Simulation summary

## C<sub>34</sub>H<sub>44</sub> in P-1
GW (G0W0 from r2SCAN) results
calculated smallest direct gap: 3.326 eV